DFT results

| compound | theory | remark | result |
|---|---|---|---|
| interstitial H inside the layer in free-standing monolayer 1T-PtS2 | HSE06 hybrid DFT | the same atoms are lower as another defect; a hybrid suits the metal reservoir poorly; not checked against measurements | uncharged-defect formation energy (μ from H₂ gas) 3.22 eV |
| Ta on W's site in free-standing monolayer WSe2 (2H) under 2% biaxial compression | rev-vdW-DF2 | depends on the cell's size; a carrier spreads over the cell; a lower bound, as the guest's own compounds aren't counted; not checked against measurements | formation energy of the neutral defect under W-rich conditions, with μ_Ta referenced to bcc Ta -0.49 eV; formation energy of the neutral defect under Se-rich conditions, with μ_Ta referenced to bcc Ta -1.94 eV |
| free-standing 2H-MoTe₂ monolayer with C replacing one Te atom and a neighbouring Te atom missing from the same plane | HSE06 hybrid DFT | a lower bound, as the guest's own compounds aren't counted; not checked against measurements | zero-charge formation energy under molybdenum-rich conditions, with carbon from graphite 4.29 eV; zero-charge formation energy under tellurium-rich conditions, with carbon from graphite 5.29 eV |
| Mo-on-W substitutional defect in suspended monolayer 2H-WS₂ subjected to 2% equibiaxial tension | HSE06 hybrid DFT | not checked against measurements | zero-charge formation energy from bcc Mo and bcc W metals -0.20 eV |